Calculated properties

r2SCAN meta-GGA predicts that orthorhombic Sc4PtGe3 (Pmm2) has a G of 50 GPa and a Young's modulus of 129 GPa.
r2SCAN+rVV10 gives orthorhombic CaGaP (Pnma) a G of 39 GPa and a Young's modulus of 96 GPa.
r2SCAN+rVV10 predicts that orthorhombic K2MgTe2 (Ibam) has a G of 8 GPa and a Young's modulus of 21 GPa.
r2SCAN meta-GGA gives cubic Nb3Al2C (P4132) a G of 124 GPa and a Young's modulus of 308 GPa.
r2SCAN meta-GGA predicts that tetragonal Ca2LaAgF8 (P4/mmm) has a G of 33 GPa and a Young's modulus of 88 GPa.
r2SCAN+rVV10 predicts that monoclinic LuYO2(O2) (Cm) has a G of 68 GPa and a Young's modulus of 180 GPa.
r2SCAN+U gives monoclinic K2MoF5 (C2/c) a G of 14 GPa and a Young's modulus of 38 GPa.
r2SCAN meta-GGA predicts that tetragonal Ho4PS3 (I4/mmm) has a G of 60 GPa and a Young's modulus of 151 GPa.
r2SCAN meta-GGA gives tetragonal AgZn2InS4 (I-4) a G of 24 GPa and a Young's modulus of 65 GPa.
Experiment gives Cr2AlC (P63/mmc) a shear modulus of 116 GPa (211 MAX phase) and a Young's modulus of 278 GPa (polycrystal, 298 K, hot-pressed at 1400 C for 1 h). DFT (PBEsol) gives chromium aluminium carbide MAX phase (P63/mmc) a G of 146 GPa and a Young's modulus of 353 GPa.
r2SCAN meta-GGA gives Ca3Ru2O9 (P-1) a G of 28 GPa and a Young's modulus of 73 GPa.
r2SCAN meta-GGA gives BaCdBi2 (I4/mmm) a G of 21 GPa and a Young's modulus of 52 GPa.
r2SCAN+U predicts that tetragonal CaFeSi4O10 (P4/ncc) has a G of 35 GPa and a Young's modulus of 95 GPa.
DFT (PBEsol) gives B2 ScPt a G of 45 GPa and a Young's modulus of 122 GPa.
DFT (PBEsol) gives L12 Pt3Pb (Pm-3m) a G of 51 GPa and a Young's modulus of 141 GPa.
r2SCAN meta-GGA predicts that orthorhombic ordered Ga0.75Al0.25N (Pmn21) has a G of 118 GPa and a Young's modulus of 297 GPa.
r2SCAN meta-GGA gives monoclinic Ca2PdCu (P21/m) a G of 23 GPa and a Young's modulus of 59 GPa.
r2SCAN meta-GGA gives tetragonal Na2CdSiO4 (I-42m) a G of 31 GPa and a Young's modulus of 82 GPa.
r2SCAN meta-GGA gives tetragonal Sr2ZrNb4O9 (P4/mmm) a G of 107 GPa and a Young's modulus of 272 GPa.
r2SCAN meta-GGA gives cubic Tb4CoAg (F-43m) a G of 19 GPa and a Young's modulus of 51 GPa.
r2SCAN meta-GGA predicts that tetragonal TiV2N (P4/nmm) has a G of 94 GPa and a Young's modulus of 244 GPa.
r2SCAN meta-GGA predicts that orthorhombic Nd2Zn2In3 (Cmcm) has a G of 45 GPa and a Young's modulus of 109 GPa.
r2SCAN meta-GGA gives rhombohedral ordered Hf0.8Zr0.2N (R3m) a G of 178 GPa and a Young's modulus of 438 GPa.
r2SCAN meta-GGA gives Hf5Te4 (I4/m) a G of 37 GPa and a Young's modulus of 98 GPa.